Compound  Symmetry  Functional  States at the Fermi level per eV per atom of its element (Ca 3d)  States at the Fermi level per eV per atom of its element (La 5d)  States at the Fermi level per eV per atom of its element (La 4f)  States at the Fermi level per eV per atom of its element (Zn 3d)
CaLa4Zn5  P4/mmm  DFT-r2SCAN  0.48  1.19  0.13  0.013